First-principles data

Task: estimate the r2SCAN+rVV10 with HSE06 band edges result for a PbZrO3(100)/BeS(110) heterostructure.
Answer: valence-band offset (PbZrO3 minus BeS) 0.441 eV and conduction-band offset (PbZrO3 minus BeS) -0.104 eV

Task: estimate the r2SCAN with HSE06 band edges result for PtGe on top of AlP(001) (remark: this method failed a lab check: a barrier's change between two contacts on one III–V crystal; this method failed a lab check: a barrier's change between two nitrides or other such compounds on Si or Ge).
Answer: n-type SBH 0.896 eV and p-type SBH 1.36 eV

Q: What does r2SCAN+rVV10 with HSE06 band edges give for a RuP2(101)/ZnTe(100) heterostructure?
A: The valence-band offset (RuP2 minus ZnTe) is -0.119 eV and the conduction-band offset (RuP2 minus ZnTe) is -1.11 eV.

Q: What does r2SCAN+rVV10 give for the BaGeO3(001)/hexagonal Si3N4(11-20) interface?
A: The W_sep is 2.09 J/m^2, the shortest interatomic distance across the interface is 1.66 Å and the interface dipole potential is -2.71 eV.